Simulation summary

We ran r²SCAN on ScVAl4 (F-43m) and found that its bulk modulus is 96 GPa.
We ran r²SCAN on Sc3ZnB4 (P-6m2) and found that its bulk modulus is 129 GPa.
When CsI2Br (Pnma) is calculated with r2SCAN+rVV10, the bulk modulus is 12 GPa.
We ran GGA-PBE on TiAu4 (I4/m) and found that its bulk modulus is 148 GPa.
When Pd3AuCd4 (P4/mmm) is calculated with r²SCAN, the bulk modulus is 121 GPa.
When TiVS2 (P-6m2) is calculated with r²SCAN, the bulk modulus is 106 GPa.
We ran GGA-PBEsol on SmMnCoSi2 (I-4m2) and found that its bulk modulus is 140 GPa.
When Ta2VRe (Fm-3m) is calculated with r²SCAN, the bulk modulus is 215 GPa.
When Ta2CN (P63/mmc) is calculated with r²SCAN, the bulk modulus is 341 GPa.
When NaB2F7 (P21) is calculated with r²SCAN, the bulk modulus is 7 GPa.
We ran r²SCAN on Na3La3SnGe2 (Pmc21) and found that its bulk modulus is 45 GPa.
We ran GGA-PBE on TiPtGa (P63/mmc) and found that its bulk modulus is 162 GPa.
We ran r²SCAN on Ni2ZnGa2Bi (R-3m) (non-spin-polarized) and found that its bulk modulus is 49 GPa.
We ran GGA-PBE on Na3H(OH)2 (Ama2) and found that its bulk modulus is 17 GPa.
When LaV2Si2C (P4/mmm) is calculated with r²SCAN, the bulk modulus is 143 GPa.
We ran r²SCAN on Ce6YTh (I4mm) (non-spin-polarized) and found that its bulk modulus is 36 GPa.
We ran r²SCAN on ThP7 (P212121) and found that its bulk modulus is 85 GPa.
When VMnP4 (Cm) is calculated with r²SCAN, the bulk modulus is 139 GPa.
We ran r²SCAN on Ca3Zn2Si4 (P-62m) and found that its bulk modulus is 66 GPa.
Experiment gives NbO2 (phase not stated) a bulk modulus of 236 GPa (298 K, adiabatic). We ran GGA-PBE on rutile NbO2 and found that its bulk modulus is 234 GPa.
When Be11C4N2 (R-3m) is calculated with r2SCAN+rVV10, the bulk modulus is 197 GPa.
We ran GGA-PBE on DyMg7 (Pmmn) and found that its bulk modulus is 38 GPa.
When Ta4ReRu3 (R-3m) is calculated with GGA-PBE, the bulk modulus is 258 GPa.
We ran r²SCAN on Sc2Be3Ga (R-3m) and found that its bulk modulus is 97 GPa.